Computed values

| Crystal | Symmetry | Theory | Modulus of rigidity (G) [GPa] | Young modulus [GPa] |
|---|---|---|---|---|
| Si4 Zr5 | P4$_{1}$2$_{1}$2 | DFT-r2SCAN | 89 | 221 |
| Cu2 Ni1 Si1 | Cmce | DFT-r2SCAN | 57 | 153 |
| Hf4 N8 Rb1 Ti1 Zr2 | R$\bar{3}$m | DFT-r2SCAN | 120 | 301 |
| Al5 As1 P4 | Cmc2$_{1}$ | r2SCAN+rVV10 | 48 | 122 |
| LiGeO2F | Pnma | r2SCAN+rVV10 | 102 | 253 |
| thiospinel CuTi$_{2}$S$_{4}$ | Fd$\bar{3}$m | DFT-r2SCAN | 41 | 108 |
| manganese thiocyanate | C2/m | r2SCAN+rVV10 | 11 | 29 |
| Ru3Ir | Pm-3m | DFT-r2SCAN | 231 | 567 |
| Al1 Ge3 Ni1 Pd3 | Pm | DFT-r2SCAN | 58 | 153 |
| KCuSi4O9 | C2/m | DFT-PBEsol | 12 | 32 |
| Al2 La3 N3 | I4/mmm | DFT-r2SCAN | 43 | 114 |
| Ag1 Au2 Cu1 | P4/mmm | DFT-r2SCAN | 28 | 79 |